DFT results

trigonal Ga₂InBP₄ in P3m1, No. 156, P3m1 ordering, 10% unlike pairs | PBE | energy relative to the P3m1 order with 20% unlike pairs: -0.972 meV/atom
trigonal Al₂GaInSb₄ in P3m1, No. 156, P3m1 ordering, 10% unlike pairs | PBEsol | energy relative to the P3m1 order with 20% unlike pairs: -1.037 meV/atom
trigonal Al₂GaScN₄ in P3m1, No. 156, P3m1 ordering, 30% unlike pairs | PBEsol | energy relative to the P3m1 order with 20% unlike pairs: 4.557 meV/atom
trigonal Zr₂SeTe₃ in P3̄m1, No. 164, P3̄m1 ordering, 20% unlike pairs | PET-OMat-S (machine-learned potential) (remark: doubtful: it includes the strain energy of another functional's geometry) | energy relative to the P3m1 order with 20% unlike pairs: 0.459 meV/atom
trigonal Cd₄SSeTe₂ in P3m1, No. 156, P3m1 ordering, 40% unlike pairs | LDA (remark: doubtful: it includes the strain energy of another functional's geometry) | energy relative to the P3m1 order with 20% unlike pairs: 2.672 meV/atom
Nb2S3Se in P-3m1, P-3m1 order with 5% unlike pairs | PET-OMat-S (machine-learned potential) (remark: doubtful: it includes the strain energy of another functional's geometry) | energy relative to the P3m1 order with 20% unlike pairs: 1.108 meV/atom
trigonal Zn₃HgCd₂Te₆ in P3m1, No. 156, P3m1 ordering, 10% unlike pairs | Stillinger-Weber (force field) | energy relative to the P3m1 order with 20% unlike pairs: 0.003 meV/atom
trigonal Ge₂SbGaTe₅ in P3m1, No. 156, P3m1 ordering, 10% unlike pairs | PET-OMat-S (machine-learned potential) (remark: doubtful: it includes the strain energy of another functional's geometry) | energy relative to the P3m1 order with 20% unlike pairs: 17.61 meV/atom
trigonal ZnHgCd₂S₄ in P3m1, No. 156, P3m1 ordering, 40% unlike pairs | PET-OMAD-S+D3(BJ) (machine-learned potential) | energy relative to the P3m1 order with 20% unlike pairs: 1.079 meV/atom
Hg4S2SeTe in P3m1, P3m1 order with 40% unlike pairs | PET-OMat-S+D3(BJ) (machine-learned potential) | energy relative to the P3m1 order with 20% unlike pairs: -0.368 meV/atom
trigonal ZnHg₃Cd₂Te₆ in P3m1, No. 156, P3m1 ordering, 40% unlike pairs | PBEsol | energy relative to the P3m1 order with 20% unlike pairs: 0.884 meV/atom
hexagonal Mo₂S₃Te in P6̄m2, No. 187, P3m1 ordering, 15% unlike pairs | PBE+D3(BJ) | energy relative to the P3m1 order with 20% unlike pairs: 7.030 meV/atom
trigonal Zn₄S₂SeTe in P3m1, No. 156, P3m1 ordering, 30% unlike pairs | LDA (remark: doubtful: it includes the strain energy of another functional's geometry) | energy relative to the P3m1 order with 20% unlike pairs: -0.036 meV/atom
trigonal W₂SeTe₃ in P3̄m1, No. 164, P3̄m1 ordering, 5% unlike pairs | LDA (remark: doubtful: it includes the strain energy of another functional's geometry) | energy relative to the P3m1 order with 20% unlike pairs: 1.643 meV/atom
trigonal LuYLa₂O₆ in P3m1, No. 156, P3m1 ordering, 30% unlike pairs | SevenNet-0 (machine-learned potential) | energy relative to the P3m1 order with 20% unlike pairs: -1.868 meV/atom
trigonal Si₂SbAsTe₅ in P3m1, No. 156, P3m1 ordering, 10% unlike pairs | LDA (remark: doubtful: it includes the strain energy of another functional's geometry) | energy relative to the P3m1 order with 20% unlike pairs: 5.124 meV/atom
hexagonal NbTaHf₂N₄ in P6̄m2, No. 187, P6̄m2 ordering, 20% unlike pairs | TPSS (remark: doubtful: it includes the strain energy of another functional's geometry) | energy relative to the P3m1 order with 20% unlike pairs: 5.691 meV/atom
trigonal HgCd₄Se₅ in P3m1, No. 156, P3m1 ordering, 10% unlike pairs | MACE-MPA-0+D3(BJ) (machine-learned potential) | energy relative to the P3m1 order with 20% unlike pairs: 0.031 meV/atom
trigonal YGe₂SbTe₅ in P3m1, No. 156, P3m1 ordering, 10% unlike pairs | SevenNet-0 (machine-learned potential) (remark: doubtful: it includes the strain energy of another functional's geometry) | energy relative to the P3m1 order with 20% unlike pairs: 18.40 meV/atom
Ge2BiAsTe5 in P3m1, P3m1 order with 10% unlike pairs | MACE-MPA-0 (machine-learned potential) (remark: doubtful: it includes the strain energy of another functional's geometry) | energy relative to the P3m1 order with 20% unlike pairs: 12.25 meV/atom
trigonal Ge₂SbAlTe₅ in P3m1, No. 156, P3m1 ordering, 40% unlike pairs | PET-MAD-S 1.6 (machine-learned potential) (remark: doubtful: it includes the strain energy of another functional's geometry) | energy relative to the P3m1 order with 20% unlike pairs: 1.553 meV/atom
trigonal ZnCdMg₂Te₄ in P3m1, No. 156, P3m1 ordering, 40% unlike pairs | LDA | energy relative to the P3m1 order with 20% unlike pairs: 3.375 meV/atom
trigonal SnSSe in P3m1, No. 156, P3m1 ordering, 40% unlike pairs | PET-OMat-S+D3(BJ) (machine-learned potential) | energy relative to the P3m1 order with 20% unlike pairs: 1.718 meV/atom
trigonal Zn₂HgCdSe₄ in P3m1, No. 156, P3m1 ordering, 40% unlike pairs | Stillinger-Weber (force field) | energy relative to the P3m1 order with 20% unlike pairs: -0.015 meV/atom